DFT results

Q: What does HSE06 on r2SCAN geometries give for an In atom (bonded to 5 O; 3.15 Å from the defect) at an O vacancy holding one H (charge +1; as H on metal; the missing O was bonded to 3 In; nearest metals In at 2.1 Å, In at 2.3 Å, In at 2.5 Å, In at 3.1 Å and In at 3.2 Å) in a-InGaZnO (In:Ga:Zn = 4:1:1) (remark: such values missed their lab check, which had only other elements; a learned potential made the glass; the sign means little, as η is near 1)?
A: The ¹¹⁵In quadrupolar coupling constant C_Q is -301 MHz.

Q: What does LAK on r2SCAN geometries give for an In atom (neighbours O at 2.05, 2.17, 2.20, 2.22 and 2.26 Å; nearest metal Zn at 3.29 Å; 2.57 Å from the defect) at interstitial H (charge +1; as a hydroxyl; nearest metals In at 2.5 Å, In at 2.6 Å, Ga at 2.6 Å, Zn at 2.7 Å and In at 2.7 Å) in a-InGaZnO (In:Ga:Zn = 2:1:3) (remark: such values missed their lab check, which had only other elements; a learned potential made the glass)?
A: The ¹¹⁵In quadrupolar coupling constant C_Q is -254 MHz and the asymmetry parameter of the nuclear quadrupole interaction is 0.85.

Q: What does LAK on r2SCAN geometries give for an In atom (bonded to 5 O; 3.86 Å from the defect) at an O vacancy holding two H (charge 0; as two H on metals; the missing O was bonded to 4 In; nearest metals In at 2.1 Å, In at 2.2 Å, In at 2.5 Å, In at 2.5 Å and Ga at 3.6 Å) in a-InGaZnO (In:Ga:Zn = 3:1:2) (remark: such values missed their lab check, which had only other elements; a learned potential made the glass)?
A: The ¹¹⁵In quadrupolar coupling constant C_Q is -182 MHz.

Task: estimate the HSE06 on r2SCAN geometries result for an In atom (bonded to 6 O at 2.05 to 2.27 Å) in amorphous In-Zn-O with In:Zn = 1:2 (pristine structure from quench run 6) (remark: such values missed their lab check, which had only other elements; a learned potential made the glass).
Answer: ¹¹⁵In quadrupolar coupling constant C_Q 168 MHz

Task: estimate the DFT-r2SCAN result for an In atom (neighbours O at 1.99, 2.03, 2.07 and 2.16 Å; nearest metal Zn at 3.16 Å; 2.38 Å from the defect) at an O vacancy (charge +2; the missing O was bonded to 3 In and 1 Ga; nearest metals In at 2.4 Å, In at 2.5 Å, Ga at 2.6 Å, In at 2.8 Å and Zn at 3.4 Å) in a-InGaZnO (In:Ga:Zn = 5:1:6) (remark: such values missed their lab check, which had only other elements; a learned potential made the glass).
Answer: ¹¹⁵In quadrupolar coupling constant C_Q 286 MHz and asymmetry parameter of the nuclear quadrupole interaction 0.89

Task: estimate the DFT-r2SCAN result for an In atom (bonded to 5 O at 2.04 to 2.29 Å) in a-InGaZnO (In:Ga:Zn = 5:1:3) (pristine structure from quench run 5) (remark: such values missed their lab check, which had only other elements; a learned potential made the glass).
Answer: ¹¹⁵In quadrupolar coupling constant C_Q -255 MHz and asymmetry parameter of the nuclear quadrupole interaction 0.68

Task: estimate the LAK on r2SCAN geometries result for an In atom (with a share of the trapped electrons; neighbours O at 2.15, 2.22, 2.25 and 2.49 Å; nearest metal Zn at 2.61 Å; 2.44 Å from the defect) at an O vacancy holding one H (charge -1; as H on metal; the missing O was bonded to 2 In and 2 Zn; nearest metals Zn at 1.8 Å, In at 2.3 Å, In at 2.4 Å, Zn at 2.7 Å and Zn at 3.6 Å) in amorphous In-Zn-O with In:Zn = 1:5 (remark: such values missed their lab check, which had only other elements; a learned potential made the glass; it may ionize in a larger cell; metals trap two of the electrons, and in HSE06 such forms are almost never as stable as charge +1).
Answer: ¹¹⁵In quadrupolar coupling constant C_Q -339 MHz and asymmetry parameter of the nuclear quadrupole interaction 0.59

Q: What does DFT-r2SCAN give for an In atom (bonded to 6 O; 3.83 Å from the defect) at an O vacancy with one H 2.3 Å away (charge -1; as H on metal; the missing O was bonded to 1 In and 3 Zn; the metals nearest to the vacant site are In at 1.5 Å, Zn at 1.7 Å, Zn at 1.9 Å, Zn at 2.4 Å and Zn at 3.4 Å) in amorphous In-Zn-O with In:Zn = 1:1 (remark: such values missed their lab check, which had only other elements; a learned potential made the glass; it may ionize in a larger cell; metals trap two of the electrons, and in HSE06 such forms are almost never as stable as charge +1)?
A: The ¹¹⁵In quadrupolar coupling constant C_Q is 192 MHz and the asymmetry parameter of the nuclear quadrupole interaction is 0.66.

Task: estimate the HSE06 on r2SCAN geometries result for an In atom (bonded to 6 O; to 5 O without the defect; 2.83 Å from the defect) at an O vacancy holding one H (charge +1; as H on metal; the missing O was bonded to 4 In; nearest metals In at 1.9 Å, In at 2.4 Å, In at 2.4 Å, In at 2.8 Å and Zn at 3.5 Å) in amorphous In-Zn oxide (In:Zn = 2:1) (remark: such values missed their lab check, which had only other elements; a learned potential made the glass).
Answer: ¹¹⁵In quadrupolar coupling constant C_Q 393 MHz

Task: estimate the HSE06 on r2SCAN geometries result for an In atom (bonded to 6 O; to 5 O without the defect; 2.99 Å from the defect) at interstitial H (charge +1; as a hydroxyl; nearest metals Zn at 2.3 Å, Zn at 2.4 Å, Ga at 2.4 Å, Ga at 2.5 Å and In at 3.0 Å) in a-InGaZnO (In:Ga:Zn = 2:3:1) (remark: such values missed their lab check, which had only other elements; a learned potential made the glass; the sign means little, as η is near 1).
Answer: ¹¹⁵In quadrupolar coupling constant C_Q 137 MHz

Q: What does HSE06 on r2SCAN geometries give for an In atom (bonded to 5 O at 2.10 to 2.29 Å) in a-InGaZnO (In:Ga:Zn = 1:3:6) (pristine structure from quench run 7) (remark: such values missed their lab check, which had only other elements; a learned potential made the glass)?
A: The ¹¹⁵In quadrupolar coupling constant C_Q is 164 MHz.

Task: estimate the DFT-r2SCAN result for an In atom (neighbours O at 2.17, 2.17, 2.17, 2.18, 2.20 and 2.23 Å; nearest metal In at 3.06 Å; 3.67 Å from the defect) at an O vacancy (charge +2; the missing O was bonded to 3 In; nearest metals In at 2.3 Å, In at 2.5 Å, In at 3.0 Å, In at 3.6 Å and In at 3.7 Å) in amorphous In-Zn-O with In:Zn = 5:1 (remark: such values missed their lab check, which had only other elements; a learned potential made the glass; includes a lasting rearrangement of the glass).
Answer: ¹¹⁵In quadrupolar coupling constant C_Q 141 MHz and asymmetry parameter of the nuclear quadrupole interaction 0.68

Q: What does HSE06 on r2SCAN geometries give for an In atom (neighbours O at 2.14, 2.15, 2.15, 2.32 and 2.55 Å; H at 1.74 Å; nearest metal Ga at 3.24 Å; 1.74 Å from the defect) at interstitial H (charge -1; as H on metal; nearest metals In at 1.7 Å, In at 2.7 Å, In at 2.9 Å, In at 3.3 Å and In at 3.4 Å) in amorphous In-Ga-O with In:Ga = 2:1 (remark: such values missed their lab check, which had only other elements; a learned potential made the glass; usually not the lowest form at this charge; includes a lasting rearrangement of the glass)?
A: The ¹¹⁵In quadrupolar coupling constant C_Q is -407 MHz and the asymmetry parameter of the nuclear quadrupole interaction is 0.53.

Task: estimate the HSE06 on r2SCAN geometries result for an In atom (with a share of the trapped electrons; neighbours O at 2.24, 2.25, 2.30 and 2.33 Å; nearest metal In at 3.01 Å; 1.65 Å from the defect) at an O vacancy (charge 0; the missing O was bonded to 3 In and 1 Ga; nearest metals In at 1.7 Å, In at 2.0 Å, Ga at 2.4 Å, In at 2.7 Å and In at 3.6 Å) in amorphous In-Ga-O with In:Ga = 3:1 (remark: such values missed their lab check, which had only other elements; a learned potential made the glass).
Answer: ¹¹⁵In quadrupolar coupling constant C_Q -226 MHz and asymmetry parameter of the nuclear quadrupole interaction 0.29

Task: estimate the LAK on r2SCAN geometries result for an In atom (bonded to 5 O; to 6 O without the defect; 2.63 Å from the defect) at an O vacancy holding one H (charge -1; as H on metal; the missing O was bonded to 4 In; nearest metals In at 2.1 Å, In at 2.1 Å, In at 2.5 Å, In at 2.6 Å and In at 2.8 Å) in a-InGaZnO (In:Ga:Zn = 3:1:1) (remark: such values missed their lab check, which had only other elements; a learned potential made the glass; it may ionize in a larger cell; metals trap two of the electrons, and in HSE06 such forms are almost never as stable as charge +1).
Answer: ¹¹⁵In quadrupolar coupling constant C_Q 226 MHz

Task: estimate the LAK on r2SCAN geometries result for an In atom (bonded to 6 O; 3.78 Å from the defect) at interstitial H (charge +1; as a hydroxyl; nearest metals In at 2.5 Å, Zn at 2.5 Å, Zn at 2.8 Å, In at 2.9 Å and In at 3.0 Å) in a-InGaZnO (In:Ga:Zn = 3:2:1) (remark: such values missed their lab check, which had only other elements; a learned potential made the glass).
Answer: ¹¹⁵In quadrupolar coupling constant C_Q 159 MHz

Q: What does LAK on r2SCAN geometries give for an In atom (with a share of the trapped electrons; neighbours O at 2.08, 2.17 and 2.26 Å; nearest metal Ga at 2.64 Å; 1.57 Å from the defect) at an O vacancy with one H 2.2 Å away (charge -1; as H on metal; the missing O was bonded to 1 In, 1 Ga and 1 Zn; the metals nearest to the vacant site are In at 1.6 Å, Ga at 1.7 Å, Zn at 2.5 Å, Zn at 2.7 Å and Ga at 3.7 Å) in non-crystalline InGaZnO4 (remark: such values missed their lab check, which had only other elements; a learned potential made the glass; metals trap two of the electrons, and in HSE06 such forms are almost never as stable as charge +1)?
A: The ¹¹⁵In quadrupolar coupling constant C_Q is 364 MHz and the asymmetry parameter of the nuclear quadrupole interaction is 0.77.

Q: What does DFT-r2SCAN give for an In atom (bonded to 5 O; 2.90 Å from the defect) at interstitial H (charge -1; as H on metal; nearest metals Zn at 1.6 Å, Zn at 1.7 Å, In at 2.9 Å, In at 2.9 Å and Zn at 3.0 Å) in a-InGaZnO (In:Ga:Zn = 1:1:4) (remark: such values missed their lab check, which had only other elements; a learned potential made the glass; usually not the lowest form at this charge)?
A: The ¹¹⁵In quadrupolar coupling constant C_Q is 200 MHz and the asymmetry parameter of the nuclear quadrupole interaction is 0.55.

Q: What does LAK on r2SCAN geometries give for an In atom (bonded to 6 O; 3.95 Å from the defect) at an O vacancy holding two H (charge 0; as two H on metals; the missing O was bonded to 2 In and 1 Ga; nearest metals In at 1.8 Å, In at 2.1 Å, Ga at 2.9 Å, In at 3.2 Å and In at 3.5 Å) in a-InGaZnO (In:Ga:Zn = 10:1:1) (remark: such values missed their lab check, which had only other elements; a learned potential made the glass)?
A: The ¹¹⁵In quadrupolar coupling constant C_Q is -164 MHz.

Q: What does LAK on r2SCAN geometries give for an In atom (bonded to 5 O; 3.72 Å from the defect) at an O vacancy with one H 3.3 Å away (charge -1; as H on metal; the missing O was bonded to 1 In and 2 Ga; the metals nearest to the vacant site are In at 1.5 Å, Ga at 1.7 Å, Ga at 2.7 Å, Ga at 3.5 Å and In at 3.7 Å) in amorphous In-Ga-O with In:Ga = 1:1 (remark: such values missed their lab check, which had only other elements; a learned potential made the glass; metals trap two of the electrons, and in HSE06 such forms are almost never as stable as charge +1)?
A: The ¹¹⁵In quadrupolar coupling constant C_Q is 148 MHz.

Task: estimate the DFT-r2SCAN result for an In atom (bonded to 5 O at 2.07 to 2.22 Å) in non-crystalline In2O3 (pristine structure from quench run 5) (remark: such values missed their lab check, which had only other elements; a learned potential made the glass).
Answer: ¹¹⁵In quadrupolar coupling constant C_Q 123 MHz and asymmetry parameter of the nuclear quadrupole interaction 0.48

Task: estimate the DFT-r2SCAN result for an In atom (bonded to 5 O; 3.64 Å from the defect) at an O vacancy (charge 0; the missing O was bonded to 2 Ga; nearest metals Ga at 1.7 Å, Ga at 1.7 Å, Zn at 2.7 Å, Ga at 2.9 Å and Zn at 3.1 Å) in a-InGaZnO (In:Ga:Zn = 1:4:1) (remark: such values missed their lab check, which had only other elements; a learned potential made the glass).
Answer: ¹¹⁵In quadrupolar coupling constant C_Q 126 MHz and asymmetry parameter of the nuclear quadrupole interaction 0.38

Q: What does HSE06 on r2SCAN geometries give for an In atom (with a share of the trapped electrons; neighbours O at 2.02, 2.06 and 2.16 Å; nearest metal Zn at 2.70 Å; 1.62 Å from the defect) at an O vacancy (charge 0; the missing O was bonded to 1 In, 1 Ga and 1 Zn; nearest metals Ga at 1.6 Å, In at 1.6 Å, Zn at 2.0 Å, In at 3.3 Å and Zn at 3.4 Å) in a-InGaZnO (In:Ga:Zn = 2:1:2) (remark: such values missed their lab check, which had only other elements; a learned potential made the glass; the sign means little, as η is near 1)?
A: The ¹¹⁵In quadrupolar coupling constant C_Q is 284 MHz and the asymmetry parameter of the nuclear quadrupole interaction is 0.93.